compound & theory & remark & bond dissociation energy at 0 K [eV] \\
\hline
Cl atom loss from gaseous InCl$_2$(OSiH$_3$) to form InCl(OSiH$_3$) & B2GP-PLYP-D3(BJ)//ωB97X-D3(BJ) & not checked against measurements & 3.62 \\